| Formula | Space group | System | Theory | Result |
|---|---|---|---|---|
| zinc-blende GaP | F-43m | As on Ga's site | r²SCAN | shortest As–P separation, defect charge 0 2.43 Å; arsenic displacement from the lattice site in the 0 charge state 0.17 Å; shortest As–P separation, defect charge -1 2.41 Å; arsenic displacement from the lattice site in the -1 charge state 0.77 Å |
| zinc blende AlP | - | As_i center | DD-RSH-CAM | shortest As–P separation, defect charge +1 2.27 Å; shortest As–P separation, defect charge 0 2.27 Å; shortest As–Al separation, defect charge -1 2.28 Å |